| compound | system | functional | remark | result |
|---|---|---|---|---|
| 4H-SiC(0001):H (1 H per top Si) | band of the bend of SiH bonded to three C (24 modes per cell), cell area 1.0 nm² | r2SCAN+rVV10 | - | lowest harmonic normal-mode frequency within the band 768 cm⁻¹; harmonic wave number of the uppermost mode in the band 827 cm⁻¹ |
| hydroxylated (-111)-oriented monoclinic HfO2 surface with 2.3 × 10¹⁴ terminal and 2.3 × 10¹⁴ bridging OH per cm² | band of the Zn-O stretch of O bonded to two Hf and Zn (mixed with the motion of the slab's own bonds; 2 modes per cell) at the reacting site after the step O-H* + ZnEt2 → O-ZnEt* + C2H6, cell area 1.3 nm² | r2SCAN+rVV10 | such values missed their lab check in r2SCAN+rVV10; the product may have lower forms; less sure, as it couples to atoms that were held | lowest harmonic normal-mode frequency within the band 656 cm⁻¹; harmonic wave number of the uppermost mode in the band 687 cm⁻¹; harmonic vibrational frequency for an electric field normal to the surface 668 cm⁻¹ |
| clean Si(100)-p(2×2) with buckled dimers | band of the umbrella of CH3 bonded to N (4 modes per cell) at the reacting site after the step Hf(NEtMe)4 → Hf(NEtMe)3* + NEtMe*, cell area 1.2 nm² | r2SCAN+rVV10 | the product may have lower forms | lowest harmonic normal-mode frequency within the band 1411 cm⁻¹; harmonic wave number of the uppermost mode in the band 1439 cm⁻¹ |
| β-Si3N4(0001) with 6.0 F and 6.0 NH per nm² | band of the antisymmetric Si-N stretch of NH bonded to two Si (mixed with the bend of NH bonded to two Si; motion of the slab's own bonds; 9 modes per cell), cell area 1.5 nm² | r2SCAN+rVV10 | such values missed their lab check in r2SCAN+rVV10 | lowest harmonic normal-mode frequency within the band 956 cm⁻¹; harmonic wave number of the uppermost mode in the band 973 cm⁻¹; harmonic vibrational frequency for an electric field normal to the surface 956 cm⁻¹; harmonic frequency ω as probed by a surface-parallel IR field 962 cm⁻¹ |
| amorphous SiO2 surface model (OH coverage = 4.1 nm⁻²) | band of the C-H stretch of CH bonded to two C and Hf (5 modes per cell) at the reacting site after the step O-H* + O-Hf(C5H5)(NMe2)2* → (O)2Hf(C5H5)(NMe2)* + HNMe2 (earlier: HfCp(NMe2)3 binds at O-H and loses NMe2 as HNMe2), cell area 1.5 nm² | r2SCAN+rVV10 | such values missed their lab check in r2SCAN+rVV10; one small patch, and a learned potential made the glass; the product may have lower forms | lowest harmonic normal-mode frequency within the band 3198 cm⁻¹; harmonic wave number of the uppermost mode in the band 3229 cm⁻¹ |
| AlN(10-10), with one NH2 on each top Al and one H on each top N | band of the Al-N stretch of NH2 bonded to Al (mixed with the motion of the slab's own bonds; the lower in wavenumber of 2 such; 2 modes per cell) at the reacting site before the step N-H* + MoO2Cl2 → N-MoO2Cl* + HCl, 0.9 nm² cell | r2SCAN+rVV10 | - | lowest harmonic normal-mode frequency within the band 710 cm⁻¹; harmonic wave number of the uppermost mode in the band 715 cm⁻¹ |
| hydroxylated α-Al2O3(0001) surface with 15.3 bridging OH groups per nm² | band of the bend of OH bonded to two Al (the 4th highest in wavenumber of 4 such; 3 modes per cell) at the reacting site after the step O-H* + Hf(MeCp)2Me(OMe) → O-Hf(MeCp)2(OMe)* + CH4, cell area 1.4 nm² | r2SCAN+rVV10 | such values missed their lab check in r2SCAN+rVV10; the product may have lower forms; less sure, as it couples to atoms that were held | lowest harmonic normal-mode frequency within the band 618 cm⁻¹; harmonic wave number of the uppermost mode in the band 640 cm⁻¹ |
| Si0.5Ge0.5(100)-(2×1), with one H on each dimer atom | band of the rock of CH3 bonded to N (mixed with the antisymmetric deformation of CH3 bonded to N; the highest in wavenumber of 3 such; 3 modes per cell) at the reacting site after the step Si-H* + Hf(NMe2)4 → Si-Hf(NMe2)3* + HNMe2, 1.2 nm² cell | r2SCAN+rVV10 | one random arrangement of the alloy; the product may have lower forms | lowest harmonic normal-mode frequency within the band 1283 cm⁻¹; harmonic wave number of the uppermost mode in the band 1287 cm⁻¹ |